At the rev-vdW-DF2 level, berndtite (SnS₂) (P3̄m1) (-3% biaxial strain in the (0001) plane) shows a volume of 22.2 Å³ per atom. According to PBEsol+D3(BJ)-ATM, GaAlBN3 (Imm2) (remark: without LO-TO splitting) has a highest zone-center phonon of 966 cm⁻¹. At the PBEsol+D3(BJ) level, HgZn4Te5 (R3m) (+1.5% uniaxial strain along [1-100]) shows a theoretical band gap of 0.26 eV. At the GGA-PBEsol level, In₃Al₂P₃Sb₂ (R3m) (+1.5% shear strain between [11-20] and [0001]) (remark: without LO-TO splitting) shows a highest zone-center phonon of 421 cm⁻¹. At the GGA-PBEsol level, MgHgO₂ (Pmmn) shows a volume of 12.2 Å³ per atom. According to GGA-PBEsol, Rb₂ZnBr₄ (I4/mmm) has a theoretical band gap of 2.32 eV. According to SevenNet-0 (machine-learned potential), Hf₂N (I4₁/amd) has an energy relative to the P-3m1 structure of 103.2 meV/atom. According to PET-OMat-S (machine-learned potential), Ag₃VTe₄ (P4̄3m) (-1% biaxial strain in the (110) plane) (remark: without LO-TO splitting) has a highest zone-center phonon of 256 cm⁻¹. According to GGA-PBEsol, WMo (Fd3̄m) (remark: doubtful) has a density of states within about 0.2 eV of the Fermi level of 0.540 states/eV per atom and a mean Fermi velocity of 4.886 10⁵ m/s. According to GGA-PBEsol, CdZn₃O₄ (P4̄m2) (+1% uniaxial strain along [001]) has a volume of 12.7 Å³ per atom. According to HSE06 hybrid DFT, Sr2Ca2SiGeO8 (C2) has a formation energy of -2.85 eV per atom. At the GGA-PBEsol level, RhPdZnGa (F4̄3m) shows a lowest optical phonon at the zone centre (negative if imaginary) of 153.3 cm⁻¹. At the SCAN level, Si₅C (I4̄m2) shows a density of states within about 0.2 eV of the Fermi level of 0.032 states/eV per atom. At the HSE06 hybrid DFT level, Y6C3Se2S (C2/m) (at 4.5 GPa) (remark: without LO-TO splitting) shows a highest zone-center phonon of 485 cm⁻¹. According to GGA-PBEsol, Nb₆VZn (I4/mmm) has an elastic constant C33 of 248.0 GPa, an elastic constant C44 of 28.08 GPa, a Poisson's ratio (Hill average) of 0.396, a longitudinal speed of sound in a polycrystal of 5.199 km/s, a transverse speed of sound in a polycrystal of 2.160 km/s and an elastic Debye temperature of 285.3 K. At the GGA-PBEsol level, Si₄GeSn₃ (Cmm2) (remark: without LO-TO splitting) shows a highest zone-center phonon of 423 cm⁻¹.